Computed values

1. WV2 (space group P-3m1), (10-10) slab, 3.7 Å film: DFT-r2SCAN work function 4.3 eV
2. GeNb2SiSb2 (space group P-4m2), neutral Ge_i defect, 24-atom cell: DFT-HSE06 density of states within about 0.4 eV of the Fermi level 0.321 states/eV per atom